Simulation summary

Task: estimate the r2SCAN result for Sr<sub>3</sub>Mg<sub>7</sub>In<sub>4</sub> in #12 (remark: metallic, and in good metals electrons carry most of the heat).
Answer: bulk-to-shear modulus ratio 1.59, longitudinal sound velocity 4.15 km s⁻¹, sound velocity v<sub>T</sub> (shear mode) 2.43 km s⁻¹, average speed of sound 2.69 km s⁻¹, T<sub>D</sub> 264 K and amorphous limit of the lattice thermal conductivity 0.55 W/m-K

Q: What does r2SCAN give for RhTi2Se4 in C2/m (remark: metallic, and in good metals electrons carry most of the heat)?
A: The bulk-to-shear modulus ratio is 1.88, the longitudinal sound velocity is 4.94 km s⁻¹, the sound velocity v<sub>T</sub> (shear mode) is 2.76 km s⁻¹, the average speed of sound is 3.07 km s⁻¹, the T<sub>D</sub> is 342 K and the amorphous limit of the lattice thermal conductivity is 0.82 W/m-K.

Q: What does r2SCAN give for Ca<sub>2</sub>Au<sub>3</sub>Ga<sub>4</sub>Al in #115 (remark: metallic, and in good metals electrons carry most of the heat)?
A: The bulk-to-shear modulus ratio is 3.18, the longitudinal sound velocity is 3.79 km s⁻¹, the sound velocity v<sub>T</sub> (shear mode) is 1.78 km s⁻¹, the average speed of sound is 2.01 km s⁻¹, the T<sub>D</sub> is 220 K and the amorphous limit of the lattice thermal conductivity is 0.56 W/m-K.

Q: What does r2SCAN give for Ta5Mn4Ni in P4/mmm (remark: metallic, and in good metals electrons carry most of the heat)?
A: The bulk-to-shear modulus ratio is 2.31, the longitudinal sound velocity is 5.29 km s⁻¹, the sound velocity v<sub>T</sub> (shear mode) is 2.77 km s⁻¹, the average speed of sound is 3.10 km s⁻¹, the T<sub>D</sub> is 382 K and the amorphous limit of the lattice thermal conductivity is 1.0 W/m-K.